Computed values

Formula; System; Theory; Remark; Result
Ti-site-substituted BaTiO3 in the perovskite structure (7 Zr per 8 f.u.); one SQS supercell relaxed to zero stress, P1 symmetry; DD-PBE0 on r2SCAN+rVV10 geometries; "not checked against measurements; its symmetry isn't settled"; theoretical band gap 4.57 eV
HfO2 (polar orthorhombic, Pca2_1) co-doped with Gd on 3.12% and Sc on 3.12% of cation sites, with charge-compensating vacancies on 1.56% of the O sublattice; stress-free, one Hf30GdScO63 SQS, homogeneous ferroelectric reversal, oxygen shifting across the cation planes via the Pbcm phase; HSE06 on r2SCAN+rVV10 geometries; 4f levels left out; theoretical band gap (at the transition state) 4.89 eV
m-phase Hf0.5Zr0.5O2 (P21/c) with a tin content of 12.5% of all cations; fully relaxed Hf14Zr14Sn4O64 supercell, one special quasi-random structure; r2SCAN+rVV10; not checked against measurements; theoretical band gap (counting any defect levels) 4.05 eV
ferroelectric orthorhombic (Pca2_1) HfO2 with 3.12% uncompensated oxygen vacancies (per O site); no external stress, supercell composition Hf32O62; LDA; not checked against measurements; theoretical band gap (counting any defect levels) 1.28 eV
wurtzite AlN co-doped with Ca (8.33% of cation sites) and Zr (8.33% of cation sites); film orientation (0001), -2% biaxial strain, Al40Ca4Zr4N48 simulation cell, one quasi-random structure; HSE06 on r2SCAN+rVV10 geometries; this method missed its lab check; theoretical band gap (counting any defect levels) 3.44 eV
Pca2₁ Hf0.5Zr0.5O2 with 3.12% Mg on cation sites, compensated by vacancies on 1.56% of O sites; film constrained in plane to the (111) net of the polar phase, biaxially strained by 0%, own lowest-energy orientation, alloy modeled by one Zr16Hf15MgO63 SQS; LDA; not checked against measurements; theoretical band gap (counting any defect levels) 3.65 eV
polar orthorhombic (Pca21) HfO2 with La on 6.25% of the cation sites, Gd on 6.25% of the cation sites and compensating vacancies on 3.12% of the O sites; stress-free, one quasi-random Hf28La2Gd2O62 cell, uniform polarization reversal with the polar and spacer layers swapping roles; HSE06 on r2SCAN+rVV10 geometries; "includes an atom's hop to another site; 4f levels left out"; theoretical band gap (at the transition state) 5.55 eV
Be-substituted wurtzite ZnO (8.33% cation-site substitution); film orientation (0001), -1% biaxial strain, Zn44Be4O48 simulation cell, one quasi-random structure; HSE06 on r2SCAN+rVV10 geometries; this method missed its lab check; theoretical band gap (counting any defect levels) 2.80 eV
monoclinic P21/c Hf0.5Zr0.5O2 co-doped with La (6.25%) and Ta (6.25%) on the cation sublattice; film constrained in plane to the (001) net of the polar phase, biaxially strained by -2%, own lowest-energy orientation, alloy modeled by one Hf14Zr14La2Ta2O64 SQS; r2SCAN+rVV10; not checked against measurements; theoretical band gap (counting any defect levels) 4.04 eV
wurtzite Al0.75Sc0.25N with Ca on 12.5% of the cation sites and compensating vacancies on 4.17% of the N sites; stress-free, one quasi-random Al30Sc12Ca6N46 cell, lowest unconstrained path found for polarization reversal in 48 formula units; HSE06 on r2SCAN+rVV10 geometries; -; theoretical band gap (at the transition state) 1.72 eV
Pca2₁ ZrO2 with 3.12% Ba on cation sites, compensated by vacancies on 1.56% of O sites; film constrained in plane to the (111) net of the polar phase, biaxially strained by +2%, own lowest-energy orientation, alloy modeled by one Zr31BaO63 SQS; r2SCAN+rVV10; not checked against measurements; theoretical band gap (counting any defect levels) 4.20 eV
Pca2₁ ZrO2 with 3.12% Sr on cation sites, compensated by vacancies on 1.56% of O sites; film orientation (001), -3% biaxial strain, Zr31SrO63 simulation cell, one quasi-random structure; LDA; not checked against measurements; theoretical band gap (counting any defect levels) 3.59 eV
wurtzite AlN with Sc on 33.3% of the cation sites; (0001) film at +1% biaxial strain, one quasi-random Al32Sc16N48 cell; PBEsol; the same calculation in HSE06 missed its lab check; theoretical band gap (counting any defect levels) 2.93 eV
(10-10)-oriented 180° domain wall in GaN with the wurtzite structure; zigzag IDB*, +1% biaxial strain in the c-plane; r2SCAN+rVV10; "not checked against measurements; small changes of the gap are unreliable"; "theoretical band gap (of a single domain, on the supercell's k-mesh) 2.26 eV; theoretical band gap (with the walls, on the supercell's k-mesh) 2.23 eV; valence band edge relative to a single domain's 0.05 eV; conduction band edge relative to a single domain's 0.02 eV"
tetragonal ZrO2 (P42/nmc); in-plane cell vectors of the polar phase's (001) plane scaled by +2% biaxial strain, own orientation of lowest energy; HSE06 on r2SCAN+rVV10 geometries; "not checked against measurements; the tetragonal cell is distorted, and is tetragonal only on average"; theoretical band gap 5.72 eV
antiparallel bilayer SnSe2 with AbC AcB stacking; with -4% biaxial strain applied, stacking notation starts at the bottom, capitals mark anions; rev-vdW-DF2; not checked against measurements; theoretical band gap 0.31 eV
wurtzite AlN co-doped with Zn (4.17% of cation sites) and Ge (4.17% of cation sites); fully relaxed Al44Zn2Ge2N48 supercell, one special quasi-random structure; r2SCAN; the same calculation in HSE06 missed its lab check; theoretical band gap (counting any defect levels) 4.11 eV
perovskite modification of SrHfO3; orthorhombic Pnma film, (001) epitaxy, isotropic in-plane strain +3%; DD-PBE0 on r2SCAN+rVV10 geometries; not checked against measurements; theoretical band gap 6.09 eV
tetragonal (P42/nmc) HfO2 with Y on 12.5% of the cation sites and compensating vacancies on 3.12% of the O sites; stress-free, one quasi-random Hf28Y4O62 cell; HSE06; "not checked against measurements; the tetragonal cell is distorted, and is tetragonal only on average"; theoretical band gap (counting any defect levels) 6.05 eV
monoclinic Hf0.5Zr0.5O2, space group P21/c, doped with calcium (3.12% of cation sites) and containing 1.56% compensating oxygen vacancies; film constrained in plane to the (111) net of the polar phase, biaxially strained by +1%, own lowest-energy orientation, alloy modeled by one Zr16Hf15CaO63 SQS; HSE06 on r2SCAN+rVV10 geometries; not checked against measurements; theoretical band gap (counting any defect levels) 5.12 eV
wurtzite BeO with Zn on 16.7% of the cation sites; stress-free, one quasi-random Be40Zn8O48 cell; HSE06; this method missed its lab check; theoretical band gap (counting any defect levels) 6.74 eV
a (110) superlattice of rutile TiO2 and GeO2; 2 and 2 cation planes in turn, stress-free, space group Pmma; r2SCAN+rVV10; not checked against measurements; theoretical band gap 2.07 eV
monoclinic (P21/c) ZrO2 with Ce on 6.25% of the cation sites; clamped to the polar phase's (111) plane at +1% biaxial strain, in its own lowest orientation, one quasi-random Zr30Ce2O64 cell; PBEsol; not checked against measurements; theoretical band gap (counting any defect levels) 2.34 eV
Pca2₁ ZrO2 with 6.25% Y on cation sites, compensated by vacancies on 1.56% of O sites; ε = -1% (biaxial), (001) film, Zr30Y2O63 SQS supercell, uniform P reversal, oxygen moving across the cation planes via a Pbcm structure; HSE06 on r2SCAN+rVV10 geometries; -; theoretical band gap (at the transition state) 4.72 eV